Task: estimate the r2SCAN on r2SCAN+rVV10 geometries result for a surface Ir atom (bonded to H and 9 Ir, and to Si of the adsorbate; 0.2 Å above the adsorbate-free surface's top heavy atom) beside reacted SiH2(NHtBu)2 (split into C8H20N2Si (on Ir) and 2 × H (on Ir)) on bare Ir(111) slab (coverage 0.63 per nm²) (remark: other products may be lower).
Answer: ground-state QTAIM charge of Ir -0.50 e and Bader charge of Ir with the core hole (hole charge included) -0.59 e